{"formula": "Al2CO", "sg": "I-42d", "xc": "rVV10", "hole effective mass (harmonic mean over directions) [mₑ]": 1.342}
{"formula": "Zn5CdS2SeTe3", "sg": "No. 8", "xc": "OFR2", "hole effective mass (harmonic mean over directions) [mₑ]": 0.252, "mixing energy relative to Cd6S2SeTe3 and Zn6S2SeTe3 in the Cm structure [meV atom⁻¹]": -5.558}
{"formula": "Ba2Hf3O8", "sg": "C2/m", "xc": "PBEsol", "remark": "doubtful", "hole effective mass (harmonic mean over directions) [mₑ]": 2.774}
{"formula": "half-Heusler TaIrGe", "xc": "SG4", "hole effective mass (harmonic mean over directions) [mₑ]": 0.654}
{"formula": "Au2AsPO8", "sg": "P-4", "xc": "PBEsol", "hole effective mass (harmonic mean over directions) [mₑ]": 2.856, "polycrystalline shear modulus in the Voigt-Reuss-Hill approximation [GPa]": 37.81, "E_Hill [GPa]": 92.53, "highest phonon frequency at q = 0 for the cell used in the calculation [cm⁻¹]": 989.0, "mixing energy relative to AuAsO4 and AuPO4 in the I-4 structure [meV atom⁻¹]": 7.153, "ν_VRH": 0.224}
{"formula": "Fr2MgSeS", "sg": "No. 46", "xc": "PBEsol", "hole effective mass (harmonic mean over directions) [mₑ]": 1.242, "mixing energy relative to Fr2MgS2 and Fr2MgSe2 in the Ibam structure [meV atom⁻¹]": 3.264}
{"formula": "Ti3Fe2Ru4Si3", "sg": "No. 44", "xc": "vdW-DF2", "remark": "doubtful: the gap is so narrow that the bands may be inverted", "hole effective mass (harmonic mean over directions) [mₑ]": 0.231}
{"formula": "Ga2TeS", "case": "2D sheet", "xc": "r2SCAN", "hole effective mass (harmonic mean over directions) [mₑ]": 0.226, "highest phonon frequency at q = 0 for the cell used in the calculation [cm⁻¹]": 331.2}
{"formula": "Ca2CdI6", "sg": "P-31m", "case": "sheet, 2 layers", "xc": "rVV10", "remark": "doubtful", "hole effective mass (harmonic mean over directions) [mₑ]": 0.588}
{"formula": "KHBr2", "sg": "No. 194", "xc": "PBEsol", "hole effective mass (harmonic mean over directions) [mₑ]": 1.482, "polycrystalline shear modulus in the Voigt-Reuss-Hill approximation [GPa]": 1.79, "E_Hill [GPa]": 5.07, "C11 [GPa]": 11.55, "C12 [GPa]": 7.69}
{"formula": "TaWReS6", "sg": "Cm", "xc": "r2SCAN", "hole effective mass (harmonic mean over directions) [mₑ]": 0.750}
{"formula": "Mg4Ag2InGaS8", "sg": "Amm2", "xc": "PBEsol", "hole effective mass (harmonic mean over directions) [mₑ]": 0.713, "polycrystalline shear modulus in the Voigt-Reuss-Hill approximation [GPa]": 18.04, "E_Hill [GPa]": 49.32, "highest phonon frequency at q = 0 for the cell used in the calculation [cm⁻¹]": 359.5, "median optical transition energy [eV]": 6.064, "mixing energy relative to Mg2AgInS4 and Mg2AgGaS4 in the I-42m structure [meV atom⁻¹]": 3.205}
{"formula": "PdSe6I2", "sg": "P-1", "case": "sheet, 3 layers", "xc": "rVV10", "remark": "doubtful", "hole effective mass (harmonic mean over directions) [mₑ]": 1.559}
{"formula": "AuGaTe2", "sg": "No. 72", "case": "2D sheet, 2 layers thick", "xc": "PBEsol+D3", "hole effective mass (harmonic mean over directions) [mₑ]": 0.210}
{"formula": "1T-stannic sulfide", "case": "2D sheet, 2 layers thick", "xc": "r²SCAN+D3(BJ)", "hole effective mass (harmonic mean over directions) [mₑ]": 0.444}
{"formula": "Pt3PdS8", "sg": "No. 166", "xc": "rev-vdW-DF2", "remark": "doubtful", "hole effective mass (harmonic mean over directions) [mₑ]": 1.849}
{"formula": "TlAuI6", "sg": "No. 12", "xc": "vdW-DF2", "hole effective mass (harmonic mean over directions) [mₑ]": 1.055}
{"formula": "HfSeHBr", "sg": "R3m", "xc": "BEEF-vdW", "hole effective mass (harmonic mean over directions) [mₑ]": 0.733}
{"formula": "LiO2Cl", "sg": "No. 138", "case": "2D sheet, 2 layers thick", "xc": "rev-vdW-DF2", "hole effective mass (harmonic mean over directions) [mₑ]": 3.138}
{"formula": "Cu2ZnSiSe4 (copper zinc silicon selenide)", "sg": "No. 1", "xc": "r2SCAN", "hole effective mass (harmonic mean over directions) [mₑ]": 0.356}
{"formula": "Mo2S3Te", "sg": "P2/m", "xc": "r²SCAN+D3(BJ)+SOC", "hole effective mass (harmonic mean over directions) [mₑ]": 1.034}
{"formula": "KAgF6", "sg": "No. 166", "xc": "LDA", "remark": "doubtful", "hole effective mass (harmonic mean over directions) [mₑ]": 3.129}
{"formula": "Hf2ZrSnS8", "sg": "No. 12", "case": "2D sheet, 1-layer slab", "xc": "rVV10", "hole effective mass (harmonic mean over directions) [mₑ]": 0.387}
{"formula": "RbBaHgBi", "sg": "No. 216", "xc": "SCAN", "hole effective mass (harmonic mean over directions) [mₑ]": 0.415}
{"formula": "Mg4HgSeTe4", "sg": "No. 82", "xc": "LDA", "hole effective mass (harmonic mean over directions) [mₑ]": 0.382}
{"formula": "SrO3", "sg": "Aea2", "xc": "r2SCAN", "hole effective mass (harmonic mean over directions) [mₑ]": 2.106}
{"formula": "pucherite (bismuth vanadium tetraoxide)", "xc": "r2SCAN", "hole effective mass (harmonic mean over directions) [mₑ]": 1.040}
{"formula": "KIrS2", "sg": "No. 164", "xc": "PBEsol", "hole effective mass (harmonic mean over directions) [mₑ]": 0.905, "polycrystalline shear modulus in the Voigt-Reuss-Hill approximation [GPa]": 41.55, "E_Hill [GPa]": 105.8, "C11 [GPa]": 165.6, "C12 [GPa]": 58.87}
{"formula": "Sn2S3Se", "sg": "No. 2", "case": "2D sheet, 2 layers thick", "xc": "PBEsol+D3(BJ)", "remark": "doubtful", "hole effective mass (harmonic mean over directions) [mₑ]": 0.461}
{"formula": "HfPt3S8", "sg": "No. 12", "case": "2D sheet, 1-layer slab", "xc": "r2SCAN", "hole effective mass (harmonic mean over directions) [mₑ]": 1.093}
{"formula": "beta-TeI", "sg": "C2/m", "case": "sheet, 2 layers", "xc": "LDA", "hole effective mass (harmonic mean over directions) [mₑ]": 4.227}
{"formula": "Hg2Zn3S2Te3", "sg": "No. 44", "xc": "r2SCAN", "remark": "doubtful: the gap is so narrow that the bands may be inverted", "hole effective mass (harmonic mean over directions) [mₑ]": 0.123}